DFT results

With GGA-PBEsol, we obtain for Ba2ZrTiS6 (Fm-3m, #225) a G_Hill of 40.05 GPa, a Young's modulus E in the Hill approximation of 102.9 GPa, an elastic stiffness c11 of 146.2 GPa, an elastic stiffness c12 of 46.38 GPa, an elastic stiffness c44 of 34.55 GPa and a Hill-averaged Poisson ratio of 0.285.